{"compound": "Ni4O5", "space_group": "I4/m", "system": "(301) surface plane", "method": "DFT-r2SCAN", "work function [eV]": 5.98}
{"compound": "Ta2Os4ZnSn", "space_group": "P4/mmm", "system": "(312) surface plane", "method": "DFT-r2SCAN", "work function [eV]": 4.46}
{"compound": "K2Zn2As2Br", "space_group": "I4/mmm", "system": "(103) surface", "method": "DFT-r2SCAN", "work function [eV]": 2.55}
{"compound": "LaWB4", "space_group": "Cmmm", "system": "(010) surface plane", "method": "DFT-r2SCAN", "work function [eV]": 2.39}
{"compound": "L10 CoNi", "space_group": "P4/mmm", "system": "(101) surface", "method": "DFT-r2SCAN", "work function [eV]": 5.01}
{"compound": "Pd2AgZn", "space_group": "P4/mmm", "system": "(110) surface plane", "method": "DFT-r2SCAN", "work function [eV]": 4.60}
{"compound": "NaGa2As2", "space_group": "R-3m", "system": "(01-18) surface", "method": "DFT-r2SCAN", "work function [eV]": 3.73}
{"compound": "Tm2HfN3", "space_group": "Immm", "system": "(001) surface plane", "method": "DFT-r2SCAN", "work function [eV]": 1.60}